{"compound": "Ca3B2N4", "space_group": "Immm, #71", "method": "DFT (r2SCAN)", "electron effective mass [m_e]": 0.85}
{"compound": "Rb3PO3S", "space_group": "R3c, #161", "method": "DFT (r2SCAN)", "electron effective mass [m_e]": 0.44}
{"compound": "CdLiNa2Br5", "space_group": "Cmc21, #36", "method": "r2SCAN+rVV10", "electron effective mass [m_e]": 0.35}
{"compound": "(C4H8O2S2)(C4H6O4)", "space_group": "P-1, #2", "method": "r2SCAN+rVV10", "electron effective mass [m_e]": 2.80}
{"compound": "cinnabar mercury telluride", "lab value": "HgTe (phase not stated): electron mass 0.031 m_e (4.4 K, Γ8 band, interband magnetoabsorption)", "method": "r2SCAN+rVV10", "electron effective mass [m_e]": 0.32}
{"compound": "MnGeN2", "space_group": "Pna21", "method": "DFT (r2SCAN)", "electron effective mass [m_e]": 0.32}
{"compound": "Rb2BrCl", "space_group": "R-3m, #166", "method": "r2SCAN+rVV10", "electron effective mass [m_e]": 0.41}
{"compound": "K6CoF8", "space_group": "R-3m", "method": "r2SCAN+U", "electron effective mass [m_e]": 0.96}